Computed values

[HSE06] Ca3Ni2Ga4 (C2/m), (0 1 0) surface, 8.6 Å thick layer (remark: doubtful: it includes the strain energy of another functional's geometry): surface energy σ = 0.97 J/m²
[BLYP] IrPtSn4 (P4/mmm), (1 0 1) surface, 3.7 Å thick layer (remark: doubtful: it includes the strain energy of another functional's geometry): surface energy σ = 0.41 J/m²
[WC] Cu2SnTe3 (Imm2), (0 1 0) surface, 19.3 Å thick layer: surface energy σ = 0.40 J/m²
[r2SCAN] Ni6Cu3Sn2Sb (P-3m1), (10-10) surface, 7.2 Å thick layer: surface energy σ = 1.36 J/m²
[r2SCAN+rVV10] Sr2HfBiO6 (P2_1/c), (0 1 0) surface, 8.9 Å thick layer: surface energy σ = 1.05 J/m²
[r2SCAN] La3N2S (P-3m1), (11-20) surface, 5.7 Å film: surface energy σ = 1.31 J/m²
[PBEsol] WAs (I41md), (110) surface, 3.5 Å film: surface energy σ = 1.61 J/m²
[AM05] BaSr2Ca4 (P3m1), (11-20) surface, 10.0 Å thick layer (remark: doubtful: it includes the strain energy of another functional's geometry): surface energy σ = 0.64 J/m²
[PBEsol] ordered In0.5Ga0.5P0.5Sb0.5 (Pmm2), (1 0 0) surface, 18.9 Å thick layer: surface energy σ = 0.38 J/m²
[HSE06] ZrAu2Al (Fm-3m), (1 1 0) surface, 4.6 Å thick layer (remark: doubtful: it includes the strain energy of another functional's geometry): surface energy σ = 1.31 J/m²
[MACE-MPA-0 (machine-learned potential)] VRh (P4/mmm), (101) surface, 4.3 Å film (remark: doubtful: the cells may differ in a second way, such as a distortion that only some of them made, so their differences needn't come from the stated change): surface energy σ = 1.81 J/m²
[PBEsol] In3Ga2P4Sb (R3m), (11-20) surface, 6.2 Å film: surface energy σ = 0.59 J/m²
[PET-OMat-S (machine-learned potential)] TiMn2Sb (Fm-3m), (1 1 0) surface, 4.2 Å thick layer: surface energy σ = 1.24 J/m²
[MS1] InAu3Sn (Pmmn), (1 0 0) surface, 5.5 Å thick layer (remark: doubtful: it includes the strain energy of another functional's geometry): surface energy σ = 0.63 J/m²
[optB88-vdW] NbNi2Al (P4/mmm), (1 1 0) surface, 13.7 Å thick layer (remark: doubtful: it includes the strain energy of another functional's geometry): surface energy σ = 2.12 J/m²
[PBEsol] GaAl2As3 (Cmc21), (100) surface, 12.0 Å film: surface energy σ = 0.74 J/m²